We ran r2SCAN+rVV10 on rescaled rev-vdW-DF2 geometries on As in place of one Nb atom 4.6 Å below the Nb(110) surface (remark: the same calculation in rev-vdW-DF2 missed its lab check on pure metals) and found that its energy change on replacing one niobium atom with arsenic drawn from gaseous AsH3 less 3/2 H2, the removed atom going to solid niobium is -1.97 eV.
We ran BEEF-vdW on rescaled rev-vdW-DF2 geometries on Ta(110) with one top-layer Ta atom replaced by Ru (remark: the same calculation in rev-vdW-DF2 missed its lab check on pure metals) and found that its ΔE_sub (Ru from Ru(s), Ta to Ta(s)) is -1.06 eV and its impurity segregation energy, E(this site) − E(same site type 4.6 Å deep) is 0.10 eV.
When Br in place of one Ru atom 1.3 Å below the Al-terminated RuAl(100) surface is calculated with BEEF-vdW on rescaled rev-vdW-DF2 geometries (remark: the same calculation in rev-vdW-DF2 missed its lab check on pure metals; metastable, as the impurity lies over 1 eV lower away from the site), the formation energy of substitutional Br on the Ru site relative to HBr(g) − 1/2 H2(g) and Ru(s) is 4.48 eV and the impurity segregation energy, E(this site) − E(same site type 4.3 Å deep) is 0.63 eV.
We ran rev-vdW-DF2 on the B_Al defect in the topmost plane of the Al-terminated (110) surface of Al3Ta (remark: this method missed its lab check on pure metals) and found that its energy change on replacing one aluminum atom with boron drawn from gaseous BH3 less 3/2 H2, the removed atom going to solid aluminum is 0.32 eV and its impurity segregation energy, E(this site) − E(same site type 5.3 Å deep) is -0.77 eV.
When Ti_Ni in δ-Ni2Si(100) (Ni-terminated, 3.8 Å below the surface) (axis convention b < a < c) is calculated with rev-vdW-DF2 (remark: this method missed its lab check on pure metals; the clean slab may be magnetic), the reaction energy for substituting Ti for Ni, consuming solid Ti and forming ferromagnetic solid Ni is 0.56 eV.
When C in place of one Si atom in the top plane of the Si/Ti-terminated TiSi(210) surface (axes b < c < a) is calculated with BEEF-vdW on rescaled rev-vdW-DF2 geometries (remark: the same calculation in rev-vdW-DF2 missed its lab check on pure metals), the substitution energy E_subst with CH4 gas minus 2 H2 as the C source and solid Si as the Si sink is 2.52 eV and the impurity segregation energy, E(this site) − E(same site type 5.0 Å deep) is -0.52 eV.
We ran BEEF-vdW on rescaled rev-vdW-DF2 geometries on substitutional Ag (Si site, 4.2 Å deep) in Si-terminated RhSi(011) (MnP prototype) (axis convention b < a < c) (remark: the same calculation in rev-vdW-DF2 missed its lab check on pure metals) and found that its ΔE_sub (Ag from Ag(s), Si to Si(s)) is 3.42 eV.
When the Al_Ir defect 0.6 Å beneath the Si-terminated (011) surface of IrSi (c > a > b cell setting, Al does not stay on the site when relaxed) is calculated with BEEF-vdW on rescaled rev-vdW-DF2 geometries (remark: the same calculation in rev-vdW-DF2 missed its lab check on pure metals), the ΔE_sub (Al from Al(s), Ir to Ir(s)) is 0.66 eV.
When F_Si in NiSi(111) (Ni/Si-terminated, site depth 2.5 Å) (axis convention b < a < c) is calculated with RPBE on rescaled rev-vdW-DF2 geometries (remark: the same calculation in rev-vdW-DF2 missed its lab check on pure metals), the formation energy of substitutional F on the Si site relative to HF(g) − 1/2 H2(g) and Si(s) is 3.03 eV and the impurity segregation energy, E(this site) − E(same site type 4.9 Å deep) is 0.10 eV.
We ran rev-vdW-DF2 on Hf in place of one Ir atom 4.4 Å below the Al/Ir-terminated IrAl(110) surface (remark: this method missed its lab check on pure metals) and found that its ΔE_sub (Hf from Hf(s), Ir to Ir(s)) is 1.98 eV.
When Ni in place of one Co atom 2.1 Å below the Al/Co-terminated CoAl(110) surface is calculated with r2SCAN+rVV10 on rescaled rev-vdW-DF2 geometries (remark: the same calculation in rev-vdW-DF2 missed its lab check on pure metals; the slab may have a lower magnetic state), the substitution energy (Ni taken from ferromagnetic solid Ni, Co returned to ferromagnetic solid Co) is -0.33 eV and the impurity segregation energy, E(this site) − E(same site type 4.1 Å deep) is -0.21 eV.
When the Mo(111) slab with a single Sn-for-Mo substitution at 5.2 Å depth is calculated with rev-vdW-DF2 (remark: this method missed its lab check on pure metals), the substitutional energy of Sn at the Mo site (reference states: crystalline α-Sn and Mo) is 1.09 eV.
We ran BEEF-vdW on rescaled rev-vdW-DF2 geometries on the Sn_Ta defect 3.3 Å beneath the Si-terminated (10-12) surface of TaSi2 (remark: the same calculation in rev-vdW-DF2 missed its lab check on pure metals; metastable, as a structure with a displaced host atom lies lower) and found that its substitutional energy of Sn at the Ta site (reference states: crystalline α-Sn and Ta) is 4.41 eV.
When W in place of one Si atom in the top plane of the Si-terminated C49-TiSi2(021) surface (axes a < c < b) is calculated with BEEF-vdW on rescaled rev-vdW-DF2 geometries (remark: the same calculation in rev-vdW-DF2 missed its lab check on pure metals; the real surface would probably be partly covered by its own adatoms; metastable, as the impurity lies lower away from the site), the ΔE_sub (W from W(s), Si to Si(s)) is 2.60 eV and the impurity segregation energy, E(this site) − E(same site type 5.4 Å deep) is 0.69 eV.
We ran PBEsol on r2SCAN geometries on Sn_Ta in a-TaN (averaged over sites) (remark: not checked against measurements; a learned potential made the glass) and found that its substitutional defect formation energy (bulk Sn and bulk Ta reservoirs) is 3.53 eV.
We ran r2SCAN+rVV10 on rescaled rev-vdW-DF2 geometries on W_Si in CoSi(100) (Co/Si-terminated, site depth 3.0 Å) (remark: the same calculation in rev-vdW-DF2 missed its lab check on pure metals; the slab may have a lower magnetic state; the clean slab may be magnetic) and found that its ΔE_sub (W from W(s), Si to Si(s)) is 2.34 eV.
When W in place of one Mo atom 2.4 Å below the Si-terminated Mo3Si(110) surface is calculated with RPBE on rescaled rev-vdW-DF2 geometries (remark: the same calculation in rev-vdW-DF2 missed its lab check on pure metals), the ΔE_sub (W from W(s), Mo to Mo(s)) is 0.30 eV and the impurity segregation energy, E(this site) − E(same site type 4.1 Å deep) is -0.05 eV.
We ran r2SCAN+rVV10 on rescaled rev-vdW-DF2 geometries on substitutional Br on one Si site 0.4 Å below the Si-terminated ZrSi2(021) surface (axes c < a < b) (remark: the same calculation in rev-vdW-DF2 missed its lab check on pure metals) and found that its formation energy of substitutional Br on the Si site relative to HBr(g) − 1/2 H2(g) and Si(s) is -1.50 eV and its impurity segregation energy, E(this site) − E(same site type 5.3 Å deep) is -3.29 eV.
When Cu in place of one Si atom 3.0 Å below the Si-terminated NiSi2(111) surface is calculated with r2SCAN+rVV10 on rescaled rev-vdW-DF2 geometries (remark: the same calculation in rev-vdW-DF2 missed its lab check on pure metals), the ΔE_sub (Cu from Cu(s), Si to Si(s)) is -0.15 eV and the impurity segregation energy, E(this site) − E(same site type 4.6 Å deep) is 0.12 eV.
When Ta substituting for one Ru atom 3.9 Å beneath the stepped Ru(10-15) surface is calculated with rev-vdW-DF2 (remark: this method missed its lab check on pure metals), the ΔE_sub (Ta from Ta(s), Ru to Ru(s)) is -0.88 eV.
We ran rev-vdW-DF2 on the Rh(110) slab with a single Ti-for-Rh substitution at 4.0 Å depth (remark: this method missed its lab check on pure metals) and found that its ΔE_sub (Ti from Ti(s), Rh to Rh(s)) is -2.58 eV and its impurity segregation energy, E(this site) − E(same site type 5.2 Å deep) is -0.09 eV.
We ran RPBE on rescaled rev-vdW-DF2 geometries on one In atom filling a single Al vacancy 2.5 Å beneath the Al/Sc-terminated (111) facet of Al3Sc (remark: the same calculation in rev-vdW-DF2 missed its lab check on pure metals) and found that its energy change on replacing one aluminum atom with indium drawn from gaseous InH3 less 3/2 H2, the removed atom going to solid aluminum is -1.27 eV and its impurity segregation energy, E(this site) − E(same site type 4.9 Å deep) is -0.05 eV.
We ran BEEF-vdW on rescaled rev-vdW-DF2 geometries on carbon incorporated substitutionally at one lattice site 2.0 Å into ferromagnetic nickel from its (111) surface (C shifts off the site during geometry optimization) (remark: the same calculation in rev-vdW-DF2 missed its lab check on pure metals) and found that its E_f(C_Ni) referenced to CH4(g) − 2 H2(g) and to FM bulk Ni is 2.95 eV and its impurity segregation energy, E(this site) − E(same site type 4.0 Å deep) is -0.36 eV.
We ran BEEF-vdW on rescaled rev-vdW-DF2 geometries on the Ir(100) slab with a single B-for-Ir substitution at 3.8 Å depth (B shifts off the site during geometry optimization) (remark: the same calculation in rev-vdW-DF2 missed its lab check on pure metals; the real surface reconstructs, unlike this one) and found that its energy change on replacing one iridium atom with boron drawn from gaseous BH3 less 3/2 H2, the removed atom going to solid iridium is 0.73 eV.
We ran BEEF-vdW on rescaled rev-vdW-DF2 geometries on Ga in place of one Si atom 0.5 Å below the Si-terminated tetragonal WSi2(112) surface (remark: the same calculation in rev-vdW-DF2 missed its lab check on pure metals) and found that its energy change on replacing one silicon atom with gallium drawn from gaseous GaH3 less 3/2 H2, the removed atom going to solid silicon is -1.32 eV and its impurity segregation energy, E(this site) − E(same site type 4.4 Å deep) is -0.70 eV.
We ran r2SCAN+rVV10 on rescaled rev-vdW-DF2 geometries on Ru in place of one Si atom 1.9 Å below the Co/Si-terminated CoSi2(110) surface (remark: the same calculation in rev-vdW-DF2 missed its lab check on pure metals) and found that its ΔE_sub (Ru from Ru(s), Si to Si(s)) is 1.02 eV and its impurity segregation energy, E(this site) − E(same site type 3.8 Å deep) is 0.10 eV.
When the γ-TiAl(110) slab with one S-for-Al substitution 5.5 Å from its Al-terminated surface (reference cell for Miller indices: 4 atoms) is calculated with BEEF-vdW on rescaled rev-vdW-DF2 geometries (remark: the same calculation in rev-vdW-DF2 missed its lab check on pure metals), the substitutional formation energy E_f (μ_S from gaseous H2S minus H2, μ_Al from bulk solid Al) is 0.53 eV.
We ran r2SCAN+rVV10 on rescaled rev-vdW-DF2 geometries on Rh in place of one Al atom 4.2 Å below the Al/Ni-terminated NiAl(110) surface (remark: the same calculation in rev-vdW-DF2 missed its lab check on pure metals) and found that its ΔE_sub (Rh from Rh(s), Al to Al(s)) is 1.32 eV.
When Pd(100) with one top-layer Pd atom replaced by Cu is calculated with BEEF-vdW on rescaled rev-vdW-DF2 geometries (remark: the same calculation in rev-vdW-DF2 missed its lab check on pure metals), the ΔE_sub (Cu from Cu(s), Pd to Pd(s)) is -0.17 eV and the impurity segregation energy, E(this site) − E(same site type 3.9 Å deep) is 0.11 eV.
We ran BEEF-vdW on rescaled rev-vdW-DF2 geometries on Cu_Si in CsCl-type RuSi(110) (Ru/Si termination, site depth 2.1 Å) (remark: the same calculation in rev-vdW-DF2 missed its lab check on pure metals) and found that its ΔE_sub (Cu from Cu(s), Si to Si(s)) is 1.56 eV and its impurity segregation energy, E(this site) − E(same site type 4.2 Å deep) is 0.22 eV.
When Zr_Al in the topmost plane of θ-CuAl2(001) (Al termination) is calculated with BEEF-vdW on rescaled rev-vdW-DF2 geometries (remark: the same calculation in rev-vdW-DF2 missed its lab check on pure metals), the ΔE_sub (Zr from Zr(s), Al to Al(s)) is -0.24 eV and the impurity segregation energy, E(this site) − E(same site type 4.7 Å deep) is 0.34 eV.
We ran r2SCAN+rVV10 on rescaled rev-vdW-DF2 geometries on Mg in place of one Cu atom 2.5 Å below the Cu(110) surface (remark: the same calculation in rev-vdW-DF2 missed its lab check on pure metals) and found that its ΔE_sub (Mg from Mg(s), Cu to Cu(s)) is -0.02 eV and its impurity segregation energy, E(this site) − E(same site type 3.7 Å deep) is -0.11 eV.